| Formula | System | Theory | Remark | Result |
|---|---|---|---|---|
| Sn(NMe2)4 adsorbed on bare Mo(110) | coverage 0.89 per nm², intact | r2SCAN+rVV10 | at best metastable, as a reacted form is lower in r2SCAN+rVV10 | net Bader charge on the adsorbate -0.90 e; work function change on adsorption -1.02 eV |
| XeF2 on substrate-free monolayer h-BN | coverage 0.74 per nm², intact | r2SCAN+rVV10 | at best metastable, as a reacted form is lower in r2SCAN+rVV10 | net Bader charge on the adsorbate -0.01 e; vacuum level shift on adsorption 0.01 eV |
| CH3NC(CH3)(O)NCH3 adsorbed on Co(0001) | - | rev-vdW-DF2 | - | net Bader charge on the adsorbate -1.15 e; work function change on adsorption (one adsorbate per 0.85 nm²) -1.16 eV; highest harmonic wavenumber of the adsorbate 3050 cm-1 |
| trimethyl(pyrrolidino)silane adsorbed on Si(100)-(2×1), with one Cl on each dimer atom | coverage 0.85 per nm², intact | r2SCAN+rVV10 | - | net Bader charge on the adsorbate 0.04 e; vacuum level shift on adsorption -0.18 eV |
| Mo((CH3)3CN)2(NH2) adsorbed on Mo/N-terminated β-Mo2N(001) | - | rev-vdW-DF2 | the program warned about an electronic state | net Bader charge on the adsorbate -0.93 e; work function change on adsorption (one adsorbate per 1.62 nm²) -0.89 eV; highest harmonic wavenumber of the adsorbate 3420 cm-1 |
| CHOH/t-MoSi2(112) (Si-terminated) | - | rev-vdW-DF2 | the surface itself rearranges | net Bader charge on the adsorbate -1.08 e; work function change on adsorption (one adsorbate per 1.24 nm²) 0.08 eV; highest harmonic wavenumber of the adsorbate 3437 cm-1 |
| CoCp(CO)2 adsorbed on bare monoclinic ZrO2(-111) | coverage 0.75 per nm², intact | r2SCAN+rVV10 | - | net Bader charge on the adsorbate -0.10 e; vacuum level shift on adsorption -0.19 eV |
| HfCl4 adsorbed on H-terminated diamond(111) (one H per surface C) | coverage 1.14 per nm², intact | r2SCAN+rVV10 | - | net Bader charge on the adsorbate -0.02 e; vacuum level shift on adsorption 0.03 eV |
| NH2 adsorbed on bare hexagonal La2O3(0001) | coverage 0.83 per nm², intact | r2SCAN+rVV10 | - | net Bader charge on the adsorbate -0.11 e; vacuum level shift on adsorption -0.20 eV; magnitude of the adsorbate's Hirshfeld spin moment 0.79 μB |
| N2 on the (0001) surface of ruthenium precovered with 5.9 NH species per nm² | 1.02 nm² cell | rev-vdW-DF2 | - | net Bader charge on the adsorbate -0.31 e; work function change on adsorption 0.33 eV; highest harmonic wavenumber of the adsorbate 2079 cm-1 |
| single-atom Al adsorbate on the W(110) facet | - | rev-vdW-DF2 | - | net Bader charge on the adsorbate 0.66 e; work function change on adsorption (one adsorbate per 1.14 nm²) -0.23 eV; highest harmonic wavenumber of the adsorbate 287 cm-1 |
| NO on the bare InP(110) surface | coverage 0.68 per nm², intact | r2SCAN+rVV10 | a bond of the surface opens | net Bader charge on the adsorbate -1.74 e; vacuum level shift on adsorption 0.09 eV; magnitude of the adsorbate's Hirshfeld spin moment 0.45 μB |
| cyclo[CCCH2CHCHCCHCH] adsorbed on Al/Ir-terminated IrAl(110) | - | rev-vdW-DF2 | - | net Bader charge on the adsorbate -1.02 e; work function change on adsorption (one adsorbate per 1.02 nm²) -1.02 eV; highest harmonic wavenumber of the adsorbate 3057 cm-1 |
| atomic N adsorbed on bare Al(111) | coverage 0.91 per nm² | r2SCAN+rVV10 | some Bader basins are ill defined | net Bader charge on the adsorbate -2.38 e |
| HF on non-crystalline SiO2 with 4.1 F per nm² | coverage 0.69 per nm², intact | r2SCAN+rVV10 | one small patch, and a learned potential made the glass; the surface is metastable, as it has a lower form | net Bader charge on the adsorbate -0.04 e; vacuum level shift on adsorption 0.09 eV |
| pyrrole adsorbed on bare anatase TiO2(101) | coverage 0.86 per nm², intact | r2SCAN+rVV10 | - | net Bader charge on the adsorbate 0.10 e; vacuum level shift on adsorption -0.35 eV |